{"compound": "VP2O7", "space_group": "P-1", "method": "r²SCAN+U", "mean electron effective mass [electron masses]": 7.20}
{"compound": "monoclinic IrClF₄", "space_group": "P2₁, No. 4", "method": "r²SCAN+rVV10", "volume [Å³ per atom]": 17}
{"compound": "Na3Sc3TeS8", "space_group": "R-3m", "method": "r2SCAN meta-GGA", "nearest neighbours (Sc–S) [Å]": 2.60, "nearest neighbours (Te–S) [Å]": 2.64, "nearest neighbours (Na–S) [Å]": 2.88}
{"compound": "Mn2Fe2NiIrGa2", "space_group": "P-4m2", "method": "r2SCAN meta-GGA", "states at the Fermi level [per eV per atom]": 0.62}
{"compound": "monoclinic NaMn(AsO₄)(CO₃)", "space_group": "P2₁, No. 4", "method": "r²SCAN+U", "quadrupole coupling size (Mn) [MHz]": 3.34, "highest NQR line (Mn) [MHz]": 0.914, "field gradient Vzz (C) [×10²¹ V/m²]": 2.56, "field gradient's asymmetry (C)": 0.72, "field gradient Vzz (As) [×10²¹ V/m²]": 1.71, "field gradient's asymmetry (As)": 0.46}
{"compound": "orthorhombic Fr₃PaTe₄", "space_group": "Cmmm, No. 65", "method": "r²SCAN+rVV10", "volume [Å³ per atom]": 48}
{"compound": "triclinic Na₂Cu(SeO₄)₂", "space_group": "P1̄, No. 2", "method": "r²SCAN shifted to the HSE06 gap", "refractive index at 589 nm (at 26° from c)": 1.59, "refractive index at 589 nm (at 17° from a)": 1.68, "refractive index at 589 nm (at 34° from b)": 1.69}
{"compound": "La4Cd3Tl", "space_group": "R-3m", "method": "r2SCAN meta-GGA", "states at the Fermi level [per eV per atom]": 0.94}
{"compound": "NaGdFeH6", "space_group": "F-43m", "method": "r2SCAN meta-GGA", "mean electron effective mass [electron masses]": 1.20}
{"compound": "orthorhombic NbMo₅", "space_group": "Cmmm, No. 65", "method": "r2SCAN meta-GGA", "unscreened plasma energy of free electrons [eV]": 7.48, "least unscreened plasma energy over polarisations [eV]": 7.40, "lowest plasmon [eV]": 11.15, "plasmonic quality −ε1/ε2 at 633 nm": 0.05, "sunlight absorbed by an opaque piece [%]": 33, "daylight through a 10 nm film [%]": 14}
{"compound": "orthorhombic Na₂Mg₂RuH₈", "space_group": "Pbam, No. 55", "method": "r2SCAN meta-GGA", "field gradient Vzz (Na) [×10²¹ V/m²]": -0.97, "field gradient's asymmetry (Na)": 0.59, "quadrupole coupling size (Na) [MHz]": 2.43, "highest NQR line (Na) [MHz]": 1.28, "field gradient Vzz (Mg) [×10²¹ V/m²]": 0.85, "field gradient's asymmetry (Mg)": 0.13}
{"compound": "hexagonal calcium hydride", "method": "r2SCAN meta-GGA", "gap slope with pressure [meV/GPa]": 6.5, "theoretical gap slope with log volume [eV]": -0.31, "theoretical least direct gap slope with log volume [eV]": 1.22, "hydrostatic bulk modulus [GPa]": 47.1}
{"compound": "monoclinic AgAl₂O₂(PO₄)", "space_group": "C2/c, No. 15", "method": "r²SCAN shifted to the HSE06 gap", "refractive index at 589 nm (at 5° from a)": 1.66, "refractive index at 589 nm (along b)": 1.67, "refractive index at 589 nm (nearly perpendicular to the ab plane)": 1.69}
{"compound": "La2NiPd3Sn4", "space_group": "P-4m2", "method": "r2SCAN meta-GGA", "interband ε2 (3 eV)": 9.4, "interband ε2 (5 eV)": 8.4}
{"compound": "In3Ga2Sn2", "space_group": "C2/m", "method": "r2SCAN meta-GGA", "mean Bader basin volume (In) [Å³]": 25.9, "mean Bader basin volume (Ga) [Å³]": 20.9, "mean Bader basin volume (Sn) [Å³]": 27.4}
{"compound": "orthorhombic ZnCrSnSe₄", "space_group": "Imma, No. 74", "method": "r2SCAN meta-GGA", "site moments (Cr) [μB]": 3.09, "site moments (Sn) [μB]": -0.04}